Computed values

Within r2SCANh, Ta2Te8ICl (P1, No. 1) (remark: doubtful: it includes the strain energy of another functional's geometry) is found to have a ΔH_mix relative to TaTe4I (P-1) and TaTe4Cl (P-1) of 6.670 meV per atom.